DFT results

With PBEsol, we obtain for the (100) face of HfTiGeSi$_{3}$ [C2, No. 5] (4.3 Å thick film) a mean distance to the closest neighbouring atom of 2.472 angstrom, a slab thickness between the outermost nuclei of 2.539 angstrom and a shortest interatomic contact of 2.403 angstrom.
With PBEsol, we obtain for the (11$\bar{2}$0) face of PbSnTe$_{2}$ [R$\bar{3}$m, No. 166] (4.5 Å thick film) a mean distance to the closest neighbouring atom of 2.958 angstrom, a slab thickness between the outermost nuclei of 2.316 angstrom and a shortest interatomic contact of 2.935 angstrom.